1. tetragonal Pd3Cu (space group I4/mmm): DFT-r2SCAN fractional change in magnetic moment per fractional change in volume 1.53, bulk modulus (K) 178 GPa
2. CsCl-type ScMg: DFT-r2SCAN optical reflectivity R at 450 nm 55 %, optical reflectivity R at 550 nm 58 %, optical reflectivity R at 633 nm 56 %, optical reflectivity R at 650 nm 55 %
3. rhombohedral PaHSeBr (space group R3m): r2SCAN+rVV10 volume 22.7 Å³/atom
4. MgMnGe2O6 (space group C2/c): r2SCAN+U elastic tensor component C11 211 GPa, elastic tensor component C12 80.4 GPa, elastic tensor component C13 78.5 GPa, elastic tensor component C22 183 GPa, elastic tensor component C23 93.4 GPa, elastic tensor component C33 250 GPa